r²SCAN+SOC gives the (11-20) surface of TaMoSi2C4 (space group P3m1) (7.8 Å film) an average DOS within approximately ±0.2 eV of the Fermi level of 0.260 states/eV per atom. rev-vdW-DF2 gives the (100) In5Nb2 surface (space group P4/mbm) (10.0 Å slab) an average DOS within approximately ±0.2 eV of the Fermi level of 0.848 states/eV per atom.